Compound & Symmetry & Case & Functional & Remark & Residual resistivity per atomic percent in the dilute limit [μΩ cm per at.%] \\
\hline
NiSi2 & Fm-3m & Ge on Si's site near Si on Ni's site & r2SCAN + defect scattering theory & not checked against measurements; the real crystal may never be dilute in its defects & 16.6 \\